First-principles data

ωB97M-V//r2SCAN+rVV10 run on amorphous SiO2 with 4.1 F per nm², etch step (*O)3SiF + Cl2(g) → (*O)2SiClF + *OCl (Cl2 breaking the Si-O back bond), at a site where one Si atom starts bonded to F at 1.56, O at 1.61, O at 1.62, O at 1.63 Å, 1.45 nm² cell (remark: not checked against measurements; one patch of a glass that a learned potential made; one site of one small amorphous model; the surface is metastable, as it has a lower form) finished: adsorption energy before reaction (negative if bound) = -0.38 eV, reaction energy (from the separated reactants to the product) = 0.30 eV, reaction energy (from the separated reactants to the product, at the best site found) = 0.12 eV